Simulation summary

Task: estimate the ωB97X-D3(BJ) result for gaseous Mg(SiH3)Cl (name: chloro(silyl)magnesium).
Answer: Mg-Si internuclear distance 2.536 Å, Mg-Cl internuclear distance 2.187 Å and ∠Cl–Mg–Si 180 °